- 4H-SiC, Li substitutional on C (Li_{C}), 4H polytype, C k site, charge state -1, off-site Li resembling an interstitial-vacancy pair, free-carrier scattering neglected, defect concentration 1×10²⁰ cm⁻³, directionally averaged: HSE06 (partly with r²SCAN force constants) + T-matrix and Boltzmann transport (remark: the same calculation in r2SCAN missed its lab check on dopants that give free carriers; the defect's scattering is probably a little low; from a small supercell, whose images affect the defect strongly) lattice contribution to thermal conductivity at 300 K including boundary scattering with Lb = 20 nm 21.9 W/mK, lattice contribution to thermal conductivity at 300 K including boundary scattering with Lb = 100 nm 44.2 W/mK, lattice contribution to thermal conductivity at 300 K including boundary scattering with Lb = 1000 nm 90.9 W/mK
- wurtzite AlN (P63mc), Sb on Al's site, neutral, averaged over directions: r²SCAN + T-matrix and Boltzmann transport (remark: this method missed its lab check) lattice heat conductivity for 1 × 10¹⁷ defects per cubic centimetre at 300 K 341 W/mK, lattice thermal conductivity at 300 K for a defect concentration of 1 × 10¹⁸ cm⁻³ 320 W/mK, κph (T = 300 K, n_def = 1 × 10¹⁹ cm⁻³) 240 W/mK, phonon thermal conductivity at 300 K and a defect density of 1 × 10²⁰ cm⁻³ 102 W/mK, lattice thermal conductivity at 300 K for a defect concentration of 1 × 10²¹ cm⁻³ 26.9 W/mK
- alpha-Al₂O₃ (R3̄c), Si substitutional on O (Si_{O}), defect charge +4, off-center Si resembling an interstitial next to a vacancy, scattering by free carriers excluded, 1e20 defects per cm³, mean over crystal directions: HSE06 (partly with r²SCAN force constants) + T-matrix and Boltzmann transport (remark: the same calculation in r2SCAN missed its lab check on dopants that give free carriers) phonon thermal conductivity at 300 K with the defect's mass mismatch but unchanged force constants 36.7 W/mK
- monoclinic Ga₂O₃, lattice constants b < c < a: HSE06 (partly with r²SCAN force constants) + Boltzmann transport (3- and 4-phonon and isotope scattering) (remark: not checked against measurements) lattice contribution to the thermal conductivity parallel to a at 300 K 12.3 W/mK, b-axis lattice thermal conductivity κ_lat at 300 K 20.0 W/mK, lattice thermal conductivity perpendicular to the ab plane at 300 K 16.5 W/mK [experimental value: thermal conductivity 20 W/(m K) (β)]
- diamond (C), substitutional Ga atom (Ga_{C}), q = -1, defect density 1×10²⁰ cm⁻³, without phonon-carrier scattering: PBEsol (partly with r²SCAN force constants) + T-matrix and Boltzmann transport (remark: the same calculation in r2SCAN missed its lab check on dopants that give free carriers) phonon thermal conductivity at 300 K with the defect's mass mismatch but unchanged force constants 619 W/mK, lattice thermal conductivity κL at 300 K including only the force-constant perturbation of the defect 1100 W/mK
- diamond-cubic Ge (Fd3̄m), interstitial H atom (Hᵢ), q = +1, without phonon-carrier scattering: PBEsol (partly with r²SCAN force constants) + T-matrix and Boltzmann transport (remark: the same calculation in r2SCAN missed its lab check on dopants that give free carriers; the host's gap nearly or wholly closes in this functional; rough, as an atom is too loosely held to be harmonic) lattice heat conductivity for 1 × 10¹⁷ defects per cubic centimetre at 300 K 49.9 W/mK, lattice thermal conductivity at 300 K for a defect concentration of 1 × 10¹⁸ cm⁻³ 49.8 W/mK, κph (T = 300 K, n_def = 1 × 10¹⁹ cm⁻³) 48.5 W/mK, phonon thermal conductivity at 300 K and a defect density of 1 × 10²⁰ cm⁻³ 42.4 W/mK, lattice thermal conductivity at 300 K for a defect concentration of 1 × 10²¹ cm⁻³ 29.1 W/mK
- bixbyite In2O3 (Ia-3), W on In's site, C2-symmetric In site, charge +3, no free-carrier scattering, 1e20 defects/cm³: HSE06 (partly with r²SCAN force constants) + T-matrix and Boltzmann transport (remark: the same calculation in r2SCAN missed its lab check on dopants that give free carriers) phonon thermal conductivity at 300 K with the defect's mass mismatch but unchanged force constants 12.2 W/mK
- wurtzite BeO, Cl substitutional on O (Cl_{O}), +1 charge state, 1 × 10²⁰ defects per cm³, excluding scattering by free carriers, isotropic average: PBEsol (partly with r²SCAN force constants) + T-matrix and Boltzmann transport (remark: the same calculation in r2SCAN missed its lab check on dopants that give free carriers; the defect's scattering is probably a little low) lattice thermal conductivity κL at 300 K including only the force-constant perturbation of the defect 254 W/mK